HgGa2PbCl4 (C2/m) by DFT (r2SCAN) -> mean distance d_avg of the 8 nearest atoms from the Ga site 3.137 angstrom
monoclinic Si2GeGa (Cm, monoclinic) by DFT (r2SCAN) -> mean distance d_avg of the 8 nearest atoms from the Ga site 2.872 angstrom